Computed values

1. PdNi3Ge4 (space group Pm), -1.5% uniaxial strain along [001]: SevenNet-0 (machine-learned potential) strain-induced change in total energy 0.574 meV per atom, longitudinal stress in uniaxial tension (+) or compression (−) -0.855 GPa